DFT results

compound & space group & case & method & remark & result \\
\hline
tetragonal scheelite NbLuO4 & - & biaxially strained by +0.5% in the (001) plane & hybrid DFT (HSE06) & - & theoretical bandgap energy 5.3 eV \\
ZnIrBa2N & P4/mmm & -2% axial strain in the [110] direction & r2SCAN+SOC & - & atomic volume 25 Å^3/atom \\
Si2SnGe & Cc & -1% axial strain in the [001] direction & HSEsol & - & theoretical bandgap energy 0.8 eV \\
AlAu2Mg & P4/mmm & - & DFT (PBEsol) & - & elastic-constant Debye temperature TD 220.9 K \\
CaBa3 & Fm-3m & - & DFT (r2SCAN) & - & atomic volume 59 Å^3/atom \\
Mg2Sc2N2SO & I4/mmm & - & PBEsol+D3(BJ)-ATM & - & formation energy from the elements -1.9 eV/atom \\
PbTl2I4 & C2/m & - & DFT (PBEsol) & - & formation energy from the elements -0.8 eV/atom \\
AgTaZr & P4/nmm & - & PET-OMAD-S (machine-learned potential) & without LO-TO splitting & ω_max(Γ) 184 cm-1 \\
In4TlIBr4 & Imm2 & - & PET-MAD-S 1.6 (machine-learned potential) & - & maximum phonon frequency at Γ (simulation cell) 106.5 cm-1; alloy formation enthalpy from the Immm parent compounds TlIn4I5 and TlIn4Br5 4.177 meV/atom \\
MoTa2VC2 & Pm & - & hybrid DFT (HSE06) & - & theoretical bandgap energy 0.0 eV \\
NbV3N4 & Pmm2 & - & AM05 & doubtful: it includes the strain energy of another functional's geometry & formation energy from the elements -1.2 eV/atom \\
Zr3TeSe5 & P31m & - & HSE06+D3(BJ) & - & formation energy from the elements -1.5 eV/atom \\
Al2HgSe2Te2 & C2 & - & r2SCAN+rVV10 & - & theoretical smallest direct gap 1.512 eV \\
LiSbAs2 & I-42d & - & DFT (r2SCAN) & without LO-TO splitting & ω_max(Γ) 357 cm-1 \\
Ni2Ta4S11O & Cm & - & DFT (r2SCAN) & - & atomic volume 19 Å^3/atom \\
In4CuNi & P4/mmm & under an applied pressure of 6 GPa & DFT (LDA) & - & DOS within ~0.2 eV of EF 0.334 states/eV per atom \\
HgRb2O2 & I4/mmm & biaxially strained by -1% in the (110) plane & HSE06@PBE & - & theoretical bandgap energy 3.6 eV \\
VRu2Zn & P4/mmm & at 8 GPa & PBEsol+SOC & - & theoretical bandgap energy 0.0 eV \\
Ag2Pt5Cu & I4/mmm & - & EAM (force field) & - & atomic volume 15 Å^3/atom \\
HgZnCd2Be2S6 & Cm & sheared by +0.75% between the [100] and [010] axes & hybrid DFT (HSE06) & - & theoretical bandgap energy 2.4 eV \\
Ba4ClF7 & Pm & - & hybrid DFT (HSE06) & - & atomic volume 21 Å^3/atom \\
SnHf2Sb3 & P-4m2 & +2.25% biaxial strain in (100), no Poisson relaxation & DFT (PBEsol) & without LO-TO splitting & ω_max(Γ) 191 cm-1 \\
Al4SrBa & F-43m & - & hybrid DFT (HSE06) & - & formation energy from the elements -0.2 eV/atom \\
NiAg2Co3 & C2/m & - & rev-vdW-DF2 & doubtful: it includes the strain energy of another functional's geometry & formation energy from the elements 0.3 eV/atom \\